Simulation summary

Si at the Σ13 (431)[-111] symmetric tilt grain boundary in fcc Cu, substituting for Cu 1.3 Å from the boundary plane, one solute atom per 0.98 nm² / DFT (r2SCAN) (remark: this method missed its lab check) / E_seg vs. substitutional solute in bulk Cu (E_seg < 0: segregation favored) -0.06 eV